r2SCAN meta-GGA run on K2NiVS4 (#70) finished: Ni local moment = 0.85 Bohr magnetons, V local moment = -0.17 Bohr magnetons, S local moment = 0.05 Bohr magnetons
r2SCAN meta-GGA run on MgRuZn2 (#123) finished: Ru local moment = 0.44 Bohr magnetons
r2SCAN meta-GGA run on V5Fe4P4 (#87) finished: Fe local moment = 2.44 Bohr magnetons, P local moment = -0.04 Bohr magnetons
r2SCAN+rVV10 run on C17H14ClCuN5O2 (#2) finished: Cu local moment = 0.64 Bohr magnetons, Cl local moment = 0.09 Bohr magnetons
r2SCAN+U run on Sr2CrF6 (#136) finished: Cr local moment = 3.17 Bohr magnetons
r2SCAN meta-GGA run on Zr2Co6C (Fm-3m) finished: Zr local moment = -0.17 Bohr magnetons, Co local moment = 0.50 Bohr magnetons, C local moment = -0.03 Bohr magnetons
r2SCAN+rVV10 run on CaPuI6 (#148) finished: Pu local moment = 4.36 Bohr magnetons, I local moment = -0.07 Bohr magnetons
r2SCAN+U run on CrP4O12 (P21) finished: Cr local moment = 1.85 Bohr magnetons
r2SCAN meta-GGA run on Mg2InUS6 (#146) finished: U local moment = 1.22 Bohr magnetons
r2SCAN meta-GGA run on WCrMnAl (F-43m) finished: W local moment = -0.55 Bohr magnetons, Cr local moment = 1.49 Bohr magnetons, Mn local moment = 1.20 Bohr magnetons
r2SCAN+rVV10 run on Cs3Sc2CrTe6 (C2/m) finished: Cr local moment = 3.23 Bohr magnetons
r2SCAN+rVV10 run on Rb2Pa2PuTe6 (#12) finished: Pa local moment = 1.21 Bohr magnetons, Pu local moment = 5.26 Bohr magnetons
r2SCAN meta-GGA run on Hf2NbFe5B2 (#127) finished: Hf local moment = -0.05 Bohr magnetons, Nb local moment = -0.04 Bohr magnetons
r2SCAN meta-GGA run on Zr2Ta3Fe (#194) finished: Zr local moment = -0.14 Bohr magnetons, Ta local moment = -0.14 Bohr magnetons, Fe local moment = 1.56 Bohr magnetons
r2SCAN+U run on CrSb3(PO4)6 (#146) finished: Cr local moment = 2.43 Bohr magnetons
r2SCAN meta-GGA run on TiFeNiIr (#47) finished: Ti local moment = -0.44 Bohr magnetons, Fe local moment = 2.78 Bohr magnetons, Ni local moment = 0.35 Bohr magnetons, Ir local moment = 0.26 Bohr magnetons
r2SCAN meta-GGA run on La3FeCu (#12) finished: Fe local moment = 2.55 Bohr magnetons
r2SCAN+U run on CsCr(PO4)2 (#12) finished: Cr local moment = 1.54 Bohr magnetons
r2SCAN+U+rVV10 run on KCoFe2Cl8 (P1) finished: Co local moment = -2.62 Bohr magnetons
r2SCAN+U+rVV10 run on CoPa6Cl15 (#229) finished: Co local moment = -0.19 Bohr magnetons
r2SCAN meta-GGA run on Fr2IrF6 (#139) finished: Ir local moment = 0.51 Bohr magnetons
r2SCAN meta-GGA run on NiFeCr4S8 (F-43m) finished: Ni local moment = -1.08 Bohr magnetons, Fe local moment = -3.43 Bohr magnetons, Cr local moment = 2.71 Bohr magnetons
r2SCAN meta-GGA run on HfZrFeIr (#216) finished: Hf local moment = -0.23 Bohr magnetons, Zr local moment = -0.25 Bohr magnetons, Fe local moment = 1.87 Bohr magnetons, Ir local moment = 0.18 Bohr magnetons
r2SCAN meta-GGA run on NaCa3PtO6 (#167) finished: Pt local moment = 0.31 Bohr magnetons, O local moment = 0.09 Bohr magnetons
r2SCAN+rVV10 run on Ba2SrIr (#63) finished: Ir local moment = 0.04 Bohr magnetons
r2SCAN meta-GGA run on FeRh4Zn2Ga (#123) finished: Fe local moment = 3.46 Bohr magnetons, Rh local moment = 0.34 Bohr magnetons
r2SCAN meta-GGA run on γ-brass Fe2Zn11 finished: Fe local moment = 2.21 Bohr magnetons
r2SCAN meta-GGA run on La3AuGe2 (Pnma) finished: Au local moment = 0.04 Bohr magnetons
r2SCAN+U run on LiSrPuCl6 (#163) finished: Pu local moment = 4.72 Bohr magnetons
r2SCAN+U run on KLiPuCl5 (#15) finished: Pu local moment = 4.72 Bohr magnetons
r2SCAN meta-GGA run on TiMn2Al5 (I4/mmm) finished: Mn local moment = 2.91 Bohr magnetons
r2SCAN meta-GGA run on La2Ni9Al (#65) finished: La local moment = -0.04 Bohr magnetons